As₂BaCuSr in Cmc2₁, orthorhombic by DFT-HSE06 → E_form -0.89 eV per atom
Ce₃CrN in Pm3̄m, cubic by DFT-r2SCAN (remark: doubtful) → E_form -0.46 eV per atom
HfMgPtRh in I4̄m2, tetragonal by DFT-HSE06 → E_form -1.08 eV per atom
Co4HfZrSi4 in Cmmm by DFT-r2SCAN → E_form -0.73 eV per atom
C₃InNSi₃ in Pm, monoclinic by DFT-r2SCAN → E_form -0.28 eV per atom
In2Ga2S3Se in Cm by optB88-vdW (remark: doubtful: it includes the strain energy of another functional's geometry) → E_form -0.67 eV per atom
F₆GaHgRb in P312, trigonal by DFT-PBEsol → E_form -2.32 eV per atom
CuMoV₂ in P4/nmm, tetragonal by MACE-MPA-0 (machine-learned potential) → E_form -0.01 eV per atom